Calculated properties

Compound & System & Method & Remark & Depth of the projectile at t = 26.2 fs [Å] & Depth of the projectile at t = 31.1 fs [Å] & Depth of the projectile at t = 32.3 fs [Å] & Depth of the projectile at t = 84.7 fs [Å] & Depth of the projectile at t = 209.9 fs [Å] & Depth of the projectile at t = 377.9 fs [Å] \\
\hline
(100)-oriented Si slab with a 2×1 reconstruction and every dimer atom singly terminated by F & one impact of a neutral 50 eV Ar atom, incidence angle 0° from the normal, aiming point displaced 0.1 Å from the centre of the widest gap between the outermost atoms, closest approach of the incident line 1.89 Å to Si 1.2 Å down and 0.15 Å to Si 2.5 Å down from the top, substrate temperature 0 K, depths taken below the uppermost host atom, with negative values above it & r²SCAN molecular dynamics & the slab is thin for this impact; one trajectory, not a mean & 0.51 & 1.14 & 1.26 & 2.38 & 3.41 & 3.17 \\